First-principles data

W3ZnK4O12 (space group P-1, No. 2) (gap: HSE06, wavelength: 633, height: 127) was studied in r²SCAN with the gap of HSE06, with independent particles, where its maximum principal index of refraction at λ = 633 nm equals 1.76.
Zr3Ba8Sb4O24 (space group I4/mmm, No. 139) was studied in r²SCAN with the gap of HSE06, with independent particles, where its maximum principal index of refraction at λ = 633 nm equals 2.00.